First-principles data

r2SCAN run on Mg-Ir-Cu compound Mg₂IrCu₃ in R3̄m, No. 166 finished: G-modulus = 52 GPa, elastic modulus (E) = 139 GPa
Boltzmann equation in the hybrid HSE06 run on CuPt-ordered GaInP₂ in R3m, No. 160 finished: off-diagonal fraction κ_OD/κ_L at room temperature from phonon Boltzmann transport at the HSE06 level = 0.18 %, ratio of maximum to minimum directional lattice thermal conductivity at room temperature from the Boltzmann transport equation with HSE06 = 1.07, HSE06-BTE phonon thermal conductivity at room temperature, minimised over all directions = 47.66 W/m-K, phonon ⟨Γ/ω⟩ at room temperature (HSE06, BTE) = 0.45 %, average lattice thermal conductivity at room temperature from the Boltzmann transport equation (HSE06) = 49.79 W/m-K, average lattice thermal conductivity at room temperature for a grain size of 20 nm (HSE06) = 5.16 W/m-K
r2SCAN run on zinc-blende copper(I) chloride(110) surface in F4̄3m, No. 216 finished: E_surf = 0.1 J/m²
r2SCAN run on Mn₃Co₄Ge₆ (manganese cobalt germanide) in Cmm2, No. 35, (110) facet finished: E_surf = 1.3 J/m²
r2SCAN run on CrFe₁₁Si₄ (chromium iron silicide) in R3̄m, No. 166 finished: bulk elastic modulus = 187 GPa
r2SCAN run on Hg₂AgBS₄ in I4̄, No. 82 finished: calculated minimum direct band gap = 0.61 eV
r2SCAN run on TiTa3 in Fm-3m finished: bulk elastic modulus = 168 GPa
HSE06+D3 run on Mg₂SeS in R3m, No. 160 finished: volume = 24 Å³/atom